Simulation summary

Crystal, Symmetry, Theory, Result
Ge4 Nb1 V1, C2/m, r²SCAN, mean Bader charge (Nb) 0.95 e; mean Bader charge (V) 0.94 e; mean Bader charge (Ge) -0.47 e
C1 K3 Mg1 O7 P1, Pmmn, r²SCAN, r2SCAN gap without the coupling 5.45 eV
Sc3P2Se, P-3m1, r²SCAN, permittivity at 633 nm (ε1) 7.7; permittivity at 633 nm (ε2) 6.9
B1 N1 O10 Pb6, Pmmn, r²SCAN+rVV10, hole mass (along b) 1.5 m_e; hole mass (along c) 7.3 m_e; hole mass (along a) 12 m_e
Sc5Cu3, P4/mmm, r²SCAN, mean Bader basin volume (Sc) 15.2 Å³; mean Bader basin volume (Cu) 25.3 Å³
Sr2IrCu3Sn4, P-4m2, r²SCAN, "electrons per atom (filled shells, Sn 5p) 3.2; band centre from the Fermi level (filled shells, Sn 5p) -2.92 eV"
Na2 O4 Pu1, Pbam, r²SCAN+U, formation energy -2.44 eV per atom
ScCoB4, Pbam, r²SCAN, absorption of a small sphere in water (400 to 700 nm) 13 μm²/μm³; absorption of a small sphere in water (700 to 1350 nm) 6.6 μm²/μm³
Sb4 Sc1 Y3, Cmmm, r²SCAN+rVV10, elastic constant (C44) 28.1 GPa; elastic constant (C55) 70.2 GPa; elastic constant (C66) 28.3 GPa
Fe1 Zr1, Pm-3m, r²SCAN, interband ε2 (3 eV) 20; interband ε2 (5 eV) 14
In2 Rh3 Sn1, P-3m1, r²SCAN, field gradient Vzz (In) -0.54 ×10²¹ V/m²; field gradient's asymmetry (In) 0.00; quadrupole coupling size (In) 10.1 MHz; highest NQR line (In) 1.68 MHz; field gradient Vzz (Sn) 1.79 ×10²¹ V/m²; field gradient's asymmetry (Sn) 0.00
Sn1 V5, Cmmm, r²SCAN, log moment slope with log volume 7.44; hydrostatic bulk modulus 143 GPa